r²SCAN run on Mg3Ag3Sn [P63/m] finished: Re εr at 633 nm wavelength = -21, imaginary relative permittivity (2nk) at 633 nm = 26
r²SCAN run on Sc6CSe5 [C2/m, monoclinic] finished: mean Bader charge on scandium atoms = 1.62 e, mean Bader charge on carbon atoms = -2.45 e, mean Bader charge on selenium atoms = -1.45 e
r2SCAN+rVV10 run on Y9C4OI8 [Pmmn, orthorhombic] finished: shortest Y–O distance = 2.16 Å, shortest Y–C distance = 2.47 Å, shortest Y–I distance = 2.97 Å
r²SCAN run on La4Al [C2/m, monoclinic] finished: C11 = 72.0 GPa, C12 = 8.3 GPa, C13 = 13.3 GPa, C22 = 45.1 GPa, C23 = 26.7 GPa, C33 = 40.5 GPa
r2SCAN+U run on Ba2MnSi2O7 [C2/c, monoclinic] finished: incompressibility = 78 GPa
r²SCAN run on LuY15O24 [C2, monoclinic] finished: C44 = 76.0 GPa, C55 = 55.8 GPa, C66 = 74.3 GPa, C15 = 0.1 GPa, C25 = 0.0 GPa, C35 = -0.1 GPa
r²SCAN run on Sc6InS4 [Cmcm, orthorhombic] finished: worst-axis ρ0λ = 52.6 ×10⁻¹⁶ Ω m²
r²SCAN run on CaCuAl6 [P4/mmm, tetragonal] finished: Cu 3d electron count per atom (filled states) = 9.7, occupied Cu 3d band center relative to the Fermi level = -4.47 eV, Al 3p electron count per atom (filled states) = 2.4, occupied Al 3p band center relative to the Fermi level = -3.44 eV